Within HSE06, the rubidium silver bromide RbAg2Br3 in Cmcm is found to have a theoretical band gap of 3.18 eV.
Li4CuTeO6 in C2 was studied in r²SCAN, where its energy above hull equals 9 meV/atom, its cohesive energy equals 4.17 eV/atom, its density equals 4.68 g/cm³ and its formation energy with spin-orbit coupling equals -1.703 eV/atom.
Within r²SCAN+rVV10, Ba4InI2Br in P2/m is found to have a plasma frequency of 1.90 eV, a rms Fermi velocity of 4.00 ×10⁵ m/s, a resistivity times mean free path of 57.7 ×10⁻¹⁶ Ω m², a lowest plasma frequency of 1.80 eV, a highest plasma frequency of 2.03 eV and a resistivity times mean free path along best axis of 52.2 ×10⁻¹⁶ Ω m².
Th2Al7 in Pbam was studied in r²SCAN, where its plasma frequency equals 3.57 eV, its rms Fermi velocity equals 5.10 ×10⁵ m/s, its resistivity times mean free path equals 21.0 ×10⁻¹⁶ Ω m², its lowest plasma frequency equals 3.41 eV, its highest plasma frequency equals 3.67 eV and its resistivity times mean free path along best axis equals 19.5 ×10⁻¹⁶ Ω m².
the calcium palladium gallium silicide CaPdGa2Si in Cmcm was studied in r²SCAN, where its plasma frequency equals 4.70 eV, its rms Fermi velocity equals 7.13 ×10⁵ m/s, its resistivity times mean free path equals 17.0 ×10⁻¹⁶ Ω m², its lowest plasma frequency equals 4.52 eV, its highest plasma frequency equals 4.89 eV and its resistivity times mean free path along best axis equals 16.1 ×10⁻¹⁶ Ω m².
the Mg-Ag-Au compound Mg4AgAu in C2/m was studied in r²SCAN, where its nearest neighbours (Mg–Au) equals 2.81 Å and its nearest neighbours (Mg–Ag) equals 2.85 Å.
Within r²SCAN, the lithium uranium selenide Li8USe6 in R-3 is found to have a mean Bader basin volume (Li) of 3.8 Å³, a mean Bader basin volume (U) of 20.6 Å³ and a mean Bader basin volume (Se) of 41.6 Å³.
the calcium gallium sulfide CaGa4S7 in Pmn2_1 was studied in r²SCAN, where its bulk modulus equals 23 GPa.